{"formula": "HfNi4Pt", "sg": "F-43m, cubic", "xc": "PBEsol+DMFT", "largest screened d-shell local moment in the paramagnetic phase [μB]": 0.149, "largest unscreened (instantaneous) d-shell local moment [μB]": 1.026}